Calculated properties

LAK on r2SCAN geometries run on amorphous InGaZnO4 of low density (5.24 g/cm³), In atom (neighbours O at 2.14, 2.16, 2.19, 2.22, 2.23 and 2.36 Å; nearest metal Ga at 3.00 Å; 4.99 Å from the defect) at an O vacancy (charge +1; the missing O was bonded to 1 In and 2 Zn; nearest metals Zn at 2.1 Å, Zn at 2.2 Å, In at 2.2 Å, Zn at 3.5 Å and In at 5.0 Å) (remark: a learned potential made the glass; this form is never the stable one in HSE06) finished: atomic s spin population ρs in the PAW sphere = 0.009 electrons, p-projected spin density integrated over the atomic PAW sphere = 0.004 electrons, d-projected spin population within the atomic PAW sphere = 0.001 electrons